DFT results

Nb1 O8 Ti3 (space group Pmm2), chlorine on the oxygen site (site 2 of 6), 1/16 substitution
functional: PBEsol
N(E) within ~0.4 eV of E$_{F}$: 0.366 states/eV per atom